DFT results

Calculations on LaPdGaAl [R3m] with r2SCAN yield a lattice constant a of 4.271 angstrom and a cell parameter along the c axis of 16.53 angstrom.